Crystal  Case  Method  Remark  ¹⁷O quadrupolar coupling constant C_Q [MHz]  ηQ
InGaZnO4 (amorphous, low density, 5.24 g/cm³)  O atom (bonded to 2 In and 1 Zn; to 1 In and 2 Zn without the defect; 2.58 Å from the defect) at an O vacancy holding two H (charge 0; as two H on metals; the missing O was bonded to 2 Ga and 1 Zn; nearest metals Zn at 1.7 Å, Ga at 2.0 Å, Ga at 2.7 Å, Zn at 2.8 Å and Zn at 3.5 Å)  r2SCAN  such values missed their lab check; a learned potential made the glass; includes a lasting rearrangement of the glass  3.76  0.55